r²SCAN+rVV10 gives the etch step (*Ge)(*GeH)2Ge• + CF4(g) → (*Ge)(*GeH)2GeF + CF3(g) (the dangling bond taking F from CF4) on Ge(110):H (1 H per top Ge) (simulation cell of 1.36 nm²) a new Ge-F bond length in the product of 1.78 angstrom.